According to TASK, an O vacancy near the interface of amorphous SiO2 on β-Ga2O3(010) (0.4 Å into the amorphous SiO2 from interface 1, at a site bonded to 2 Ga + 1 Si) (remark: one site in one model; shallow levels aren't counted) has a most stable charge state q with Fermi level at the valence-band maximum of β-Ga2O3 of 2 e and a stable defect charge with Fermi energy at the conduction band bottom of β-Ga2O3 of 0.00 e.
At the TASK level, an O vacancy near the amorphous Al2O3/β-Ga2O3(-201) interface (within non-crystalline Al2O3, 1.0 Å from interface no. 2) (remark: one site in one model; shallow levels aren't counted; a lower structure may be missing) shows a most stable charge state q with Fermi level at the valence-band maximum of β-Ga2O3 of 2 e and a stable defect charge with Fermi energy at the conduction band bottom of β-Ga2O3 of 0.00 e.